Computed values

dried non-crystalline SiO2 with strained, surface-exposed Si and free OH at an areal density of 1.4 nm⁻², C atom (in C6H16HfN2; bonded to 3 H and N; C-N 1.47 Å) of reacted Hf(NEtMe)4 (split into C6H16HfN2 (on O and Si) and 2 × C3H8N (on Si)), surface coverage 0.69 nm⁻²
functional: HSE06 ΔSCF on r2SCAN+rVV10 geometries
remark: its lab check passed, but had no case like this; one small patch, and a learned potential made the glass; the surface is metastable, as it has a lower form; other products may be lower
C 1s core-level binding energy (CLBE, from the surface's pre-adsorption vacuum level, aligned to one measured peak): 290.67 eV

Si(100)-p(2×2) (clean, buckled dimers), C atom (bonded to 3 H and F) of intact adsorbed CH3F, surface coverage 0.85 nm⁻²
functional: r2SCAN ΔSCF on r2SCAN+rVV10 geometries
remark: less sure, as electrons probably drifted into a level that the hole pulls down
C 1s core-level binding energy (CLBE, from the surface's pre-adsorption vacuum level, aligned to one measured peak): 292.38 eV

O(2×2)/Ru(0001) surface with hcp-site O at 1/4 ML coverage, C atom (bonded to H and 2 C) of intact adsorbed hexafluoroacetylacetone (enol), surface coverage 0.99 nm⁻²
functional: PBEsol ΔSCF on r2SCAN+rVV10 geometries
remark: its lab check passed, but had no case like this
C 1s core-level binding energy (CLBE, Fermi-level reference, aligned to one measured peak): 284.21 eV

hydroxyl-covered (0001) face of alpha-Al2O3 bearing 15.3 bridged OH groups per square nanometre, C atom (in C2H6Ga; bonded to 3 H and Ga; one of 2 alike) of the adsorbed product of the step O-H* + GaMe3 → O-GaMe2* + CH4, surface coverage 0.73 nm⁻²
functional: HSE06 ΔSCF on r2SCAN+rVV10 geometries
remark: its lab check passed, but had no case like this; the product may have lower forms
C 1s core-level binding energy (CLBE, from the surface's pre-adsorption vacuum level, aligned to one measured peak): 288.24 eV

OH-terminated m-HfO2(-111) (terminal OH: 2.3 nm⁻², bridging OH: 2.3 nm⁻²), C atom (in C13H17Hf; bonded to 3 H and Hf) of the adsorbed product of the step O-H* + Hf(MeCp)2Me(OMe) → O-Hf(MeCp)2Me* + MeOH, surface coverage 0.76 nm⁻²
functional: r2SCAN ΔSCF on r2SCAN+rVV10 geometries
remark: its lab check passed, but had no case like this; the product may have lower forms
C 1s core-level binding energy (CLBE, from the surface's pre-adsorption vacuum level, aligned to one measured peak): 288.07 eV

clean (110) surface of molybdenum, C atom (bonded to H and 2 C, and to Mo of the surface) of intact adsorbed acetylacetone (enol), surface coverage 0.89 nm⁻²
functional: r2SCAN ΔSCF on r2SCAN+rVV10 geometries
remark: its lab check passed, but had no case like this
C 1s core-level binding energy (CLBE, Fermi-level reference, aligned to one measured peak): 284.17 eV